Compound & Space group & Case & Functional & Result \\
\hline
Ta2Ir3Cu3 & P-4m2 & at 15 GPa & DFT (PBEsol) & electronic DOS in a window of about ±0.2 eV centered on the Fermi energy 0.699 states/eV per atom \\
NiBi & Fm-3m, No. 225 & - & DFT (PBE) & electronic DOS in a window of about ±0.2 eV centered on the Fermi energy 0.642 states/eV per atom; average vF 8.541 10⁵ m/s \\